According to DFT (PBEsol), the (010) surface of TiW (space group Cmmm) (4.5 Å film) has a mean density of states in a window of roughly ±0.2 eV centred on EF of 1.642 states/eV per atom.